DFT results

* GaLiAsCl [I212121, #24]: PBE (remark: doubtful) static dielectric constant κ 21.4